Calculated properties

At the DD-PBE0 level, N_O in amorphous In-Ga-Zn-O (In:Ga:Zn = 1:2:1) (O site, first coordination shell in the undefected structure: 3 Ga at 1.88, 1.93, 1.98 Å) (remark: a learned potential made the glass; not checked against measurements, and a related check on crystals missed; one site in one model; includes a lasting rearrangement of the glass) shows an E_CBM - E(+1/-1) of 1.41 eV and an E(+1/-1) - E_VBM of 2.33 eV.
At the r2SCAN+rVV10 level, a free-standing (-111) film of 6 cation layers cut from monoclinic (P21/c) HfO2 (bare, doped with 1 Ti for Hf per 44 Å² cell, dopants in the second cation layer) (remark: this method missed its lab check) shows an energy of Ti segregation from the film's central layers (negative if exothermic) of 0.008 eV per Ti.
According to r2SCAN, a dangling bond on an N atom bonded to two Si and one Ga, near Si3N4/polar-GaN interfaces (1.1 Å into the amorphous Si3N4 from interface 1, the Ga face, (0001), of GaN against Si3N4, total charge 0, reaction: N-H + H′2 → N-H′ + HH′) (remark: one path at one site in one model; only H's modes are counted; not checked against measurements) has a zero-point energy correction to the forward activation energy, with hydrogen of -0.042 eV, a ZPE correction to Ea,fwd with D in place of H of -0.030 eV, a ΔZPE of the reverse barrier with hydrogen of -0.042 eV, a zero-point vibrational energy correction to the reverse activation barrier, deuterium isotope of -0.030 eV, a ΔZPE of reaction for H of 0.000 eV and a ZPE correction to the reaction energy (D) of 0.000 eV.
At the LC-ωPBE-D3(BJ)/SMD//B3LYP-D4 level, the reaction of H3O⁺(aq) with the Ta2O5 model cluster TaO(OH)2-OTaO(OH)2 that hydrolyzes the Ta–O bond (1 further explicit water, etchant at 1 mol/L, hydrolysis) (remark: this method missed its lab check; in ωB97M-V/SMD it lies below a neighboring minimum, so is no barrier from that side; includes the metal's uptake of water; the metal may hold too few waters; with so few waters the separated reactants lie too high, so the etchant seems too reactive; forms with a further bridge, which can be much lower, were left out) shows a ΔG(separated reactants → TS) at 25 °C for Ta–O rupture of -2.2 kJ/mol.
According to HSE06 (partly with r2SCAN force constants) + T-matrix and Boltzmann transport, C on Al's site in zinc-blende AlP (F-43m) (charge +1, no free-carrier scattering, 1e20 defects/cm³) (remark: the same calculation in r2SCAN missed its lab check on dopants that give free carriers; the defect's scattering is probably a little low) has a κL reduction at room temperature of 40 % and a 300 K thermal resistivity rise due to defects of 6.3 m K/kW.
At the PBE0-D3(BJ)//ωB97X-D3(BJ) level, the gas-phase dissociative electron attachment e⁻ + SiBr(NMe2) → SiBr⁻ + NMe2 (remark: not checked against measurements) shows a thermochemical threshold at 0 K of 2.43 eV.
According to PBE0-D3(BJ), gaseous PH has an electric dipole moment of 0.44 D, an orbital energy of the HOMO of -7.40 eV, a computed ΔE_HOMO-LUMO of 4.52 eV, a zero-point energy (ZPE) of 14.2 kJ/mol, a molar entropy under standard conditions of pressure, 298 K of 196 J/(mol K) and a harmonic ν̃ of the most intense IR band of 2372 cm⁻¹.
At the RPBE ΔSCF on r2SCAN+rVV10 geometries level, a surface Ru atom (bonded to 2 H and 9 Ru; level with the adsorbate-free surface's top heavy atom; one of 3 alike) beside reacted atomic F (turned into HF (with H from the slab, with no bond to the surface)) on Ru(0001) surface with a monolayer of hydrogen adsorbed at fcc hollow sites (surface concentration Γ = 0.99 nm⁻²) (remark: its lab check passed, but had no case like this; other products may be lower) shows a Ru 3d5/2 core-level binding energy relative to EF (calibrated against one experimental peak) of 279.76 eV and a Ru 3d5/2 core-level shift with respect to the substrate line of -0.24 eV.